- H–N bond scission of NH* to H* + N* over the Si termination of Mo5Si3(110): r2SCAN+rVV10//rev-vdW-DF2 (remark: not checked against measurements) ΔE_rxn (species adsorbed separately) 0.24 eV
- silicon (100) surface, 2×1 dimer reconstruction, with one hydrogen atom on each dimer atom, reaction Si-H* + HfCp(NMe2)3 → Si-NMe2* + HfH(C5H5)(NMe2)2 (HfCp(NMe2)3 = (cyclopentadienyl)tris(dimethylamido)hafnium), 1.18 nm² cell: HSE06-D3(BJ)//r2SCAN+rVV10 (remark: not checked against measurements) reaction energy to the adsorbed products, relative to the separated reactants -0.47 eV, overall reaction energy, separated reactants to separated products 0.26 eV, product desorption energy 0.73 eV